{"compound": "W2ReO9", "space_group": "P-3m1", "method": "MACE-MPA-0 (machine-learned potential)", "remark": "without LO-TO splitting", "highest-frequency Γ mode without LO–TO splitting [1/cm]": 989}
{"compound": "Y-Mn-Ni-Pb compound Y2MnNiPb2", "space_group": "P-4m2", "method": "PET-OMat-S (machine-learned potential)", "remark": "without LO-TO splitting", "highest-frequency Γ mode without LO–TO splitting [1/cm]": 207}
{"compound": "tantalum niobium nitride TaNbN2", "space_group": "P-3m1", "method": "PET-OMAD-S (machine-learned potential)", "remark": "without LO-TO splitting", "highest-frequency Γ mode without LO–TO splitting [1/cm]": 662}
{"compound": "defect chalcopyrite zinc indium selenide", "system": "under biaxial strain of +1% in the (001) plane", "method": "GGA-PBEsol", "remark": "without LO-TO splitting", "highest-frequency Γ mode without LO–TO splitting [1/cm]": 212}
{"compound": "CrB-type scandium monosilicide", "method": "r²SCAN", "remark": "without LO-TO splitting", "highest-frequency Γ mode without LO–TO splitting [1/cm]": 394}
{"compound": "trilithium bismuthide", "space_group": "P63/mmc", "method": "GGA-PBEsol", "remark": "without LO-TO splitting", "highest-frequency Γ mode without LO–TO splitting [1/cm]": 405}
{"compound": "Ga4PAs2Sb", "space_group": "P3m1", "method": "GFN1-xTB (tight binding)", "remark": "without LO-TO splitting", "highest-frequency Γ mode without LO–TO splitting [1/cm]": 325}
{"compound": "Al3S4", "space_group": "Fd-3m", "method": "vdW-DF-C09", "remark": "without LO-TO splitting", "highest-frequency Γ mode without LO–TO splitting [1/cm]": 399}